monoclinic GeSi$_{2}$C$_{2}$Sn(010) in Cm, d$_{slab}$ = 6.9 Å; SevenNet-0 (machine-learned potential); γ$_{surf}$ 0.84 J/m^2
rhombohedral K$_{4}$ZnP$_{2}$(11$\bar{2}$0) in R$\bar{3}$m, d$_{slab}$ = 8.5 Å; DFT-r2SCAN; ionization potential (IP) 2.82 eV
orthorhombic NiAuSn$_{8}$(010) in C222, d$_{slab}$ = 11.4 Å; DFT-PBEsol (remark: doubtful: it includes the strain energy of another functional's geometry); γ$_{surf}$ 0.55 J/m^2
rhombohedral GaAl$_{3}$O$_{6}$(11$\bar{2}$0) in R$\bar{3}$, d$_{slab}$ = 7.3 Å; DFT-PBEsol; ionization potential (IP) 7.33 eV
orthorhombic Ca$_{2}$PbO$_{4}$(010) in Pbam, d$_{slab}$ = 14.6 Å; DFT-PBE; EA 3.10 eV
ZrN in I4/mmm, Sc substituting for Zr, under +3% of biaxial strain in the (001) plane, 1 in 16; DFT-PBE; substitution energy E$_{sub}$ -0.47 eV
trigonal SnSi$_{4}$C$_{3}$Ge$_{2}$ in P3m1, $\mathrm{Sn_{Si}}^{×}$ (site 3 of 4), cell size N$_{atoms}$ = 30; GFN1-xTB (tight binding); electronic density of states near the Fermi level (within about 0.4 eV) 0.152 states/eV per atom
rhombohedral CrAl$_{3}$O$_{6}$ in R3; DFT-PBE; lattice parameter a 4.867 Å; unit-cell parameter c 13.25 Å
calcite LuBO3 in R-3c, Cl substituting for O, 5.56% Cl; DFT-PBEsol (remark: doubtful: the cell's symmetry or starting geometry may have kept it from a lower structure); theoretical largest energy gap near the Fermi level 4.258 eV; theoretical energy gap between occupied and unoccupied states 0.201 eV
tetragonal Mg$_{3}$F$_{2}$Br$_{4}$(100) in I4/mmm, d$_{slab}$ = 3.9 Å; DFT-PBE; EA 4.33 eV
orthorhombic Ag$_{3}$Sn(100) in Pmmn, d$_{slab}$ = 7.1 Å; r²SCAN+D3(BJ); electronic density of states near the Fermi level (within about 0.2 eV) 0.273 states/eV per atom
monoclinic GeSnO$_{4}$ in P2$_{1}$; MACE-MPA-0 (machine-learned potential); ω$_{max}$(Γ) of the simulation cell 821.9 cm⁻¹